Computed values

At the DFT (r2SCAN) level, the (010) face of AsIn3PSb (space group Cm, no. 8) (8.9 Å slab) shows a surface energy of 0.5 J/m2.